DFT results

CuInMg3 (C2/m, no. 12); r2SCAN; states at the Fermi level 0.31 per eV per atom
eta-carbide CFe3W3; r2SCAN; states at the Fermi level 0.70 per eV per atom